Calculated properties

- SiO$_{2}$ over Si$_{3}$N$_{4}$, Si atom (bonded to 1 O at 1.62 Å and 3 N at 1.73 to 1.79 Å; bonded to the added O; 3.1 Å into the amorphous Si3N4 from the interface) at interstitial O (charge 0; 2.9 Å into the amorphous Si3N4 from the interface) in a stack: r2SCAN ΔSCF on HSE06 geometries (remark: atoms' shifts narrowly missed their lab check; one small model of the interface; atoms move off their sites; the frozen core made Si's shifts 12% too large in test molecules) core-level Si 2p binding-energy shift (relative to the same atom without the defect) 0.35 eV